First-principles data

CaCo2Si2 (space group I4/mmm), +2% uniaxial strain along [110]
functional: HSE06
calculated bandgap energy: 0.00 eV